When interstitial H in Ir (Fm-3m) (under 1 bar of H2, if no compound forms) is calculated with RPBE on rescaled r2SCAN geometries, the log₁₀ ceq (dissolved H atoms per host atom, T = 100 °C) is -17.0, the log₁₀ ceq (dissolved H atoms per host atom, T = 400 °C) is -10.7 and the log₁₀ ceq (dissolved H atoms per host atom, T = 800 °C) is -7.6.